{"formula": "Sr2CePaAs4", "sg": "P2/m", "xc": "r2SCAN+rVV10", "ΔHf [eV/atom]": -1.5}